DFT results

PBE predicts that the (110) facet of PtAu in P4/mmm (9.9 Å film) has a theoretical band gap E_g of 0.00 eV. In the lab, bulk Au0.5Pt0.5 (alloy) shows a band gap of 0 eV (metallic, no gap).